First-principles data

* tetragonal ordered SrZr₀.₅Ti₀.₅O₃ [P4/mmm, #123], superlattice with a 1 + 1 repeat: PBEsol volume per atom 13.0 Å3/atom
* tetragonal Nb₆InPt [P-4m2, #115], superlattice with a 2 + 2 repeat: PBEsol electronic density of states near the Fermi level (within about 0.4 eV) 1.018 states/eV per atom
* trigonal ordered Cd₀.₂₅Zn₀.₇₅Se₀.₂₅S₀.₂₅Te₀.₅ [P3m1, #156], superlattice with a 3 + 3 repeat: LDA E_form -0.46 eV/atom
* tetragonal CsLu₂CAs [P4mm, #99]: PBEsol E_form -0.37 eV/atom
* trigonal V₃Mn₃SnPb [P3m1, #156], superlattice with a 2 + 2 repeat: PBEsol magnetization M 0.35 μ_B/atom
* cobalt(IV) oxide, 2D form: PBE+D3(BJ) work function 7.67 eV
* tetragonal ordered In₀.₅Al₀.₅N [I-42d, #122]: PBE theoretical density 5.409 g cm⁻³, average nearest-neighbor distance ⟨dNN⟩ 1.981 Å, unit-cell parameter a 4.742 Å, c-axis length 9.276 Å, mean In–neighbor distance (4 nearest neighbors) 2.179 Å
* orthorhombic ordered Si₀.₅Sn₀.₂₅Ge₀.₂₅ [Pmm2, #25], superlattice with a 2 + 2 repeat: PBEsol mean Sn–neighbor distance (4 nearest neighbors) 2.609 Å
* trigonal Ni₂SnBi [P-3m1, #164], superlattice with a 2 + 2 repeat: PBEsol Debye temperature (elastic) 277.0 K
* monoclinic Pd₂NiPtGe₄ [Pm, #6], superlattice with a 2 + 2 repeat: PBEsol mean Ni–neighbor distance (6 nearest neighbors) 2.445 Å, mean Pt–neighbor distance (6 nearest neighbors) 2.552 Å
* monoclinic ordered In₀.₅Al₀.₂₅Ga₀.₂₅N [Pm, #6], superlattice with a 2 + 2 repeat: PET-OMat-S (machine-learned potential) volume per atom 13.5 Å3/atom
* Cd2Hg2Zn2Se3S3 [Pc], 2 + 2 superlattice: PBE+D3(BJ) (remark: doubtful: it includes the strain energy of another functional's geometry) E_form -0.51 eV/atom
* Ag2Cu4SnAu [P3m1], 1 + 1 superlattice: PBE+D3(BJ)+SOC theoretical band gap Eg 0.00 eV
* Ga3PAsSb [P3m1]: r2SCAN+D3(BJ) (remark: doubtful: it includes the strain energy of another functional's geometry) E_form -0.33 eV/atom
* wurtzite magnesium selenide [P6₃mc, #186]: PET-OMat-S (machine-learned potential) volume per atom 27.0 Å3/atom
* Sc₂SeTe₂, 2D form, bilayer, 180° twist, Te on top of Se: LDA theoretical band gap Eg 0.36 eV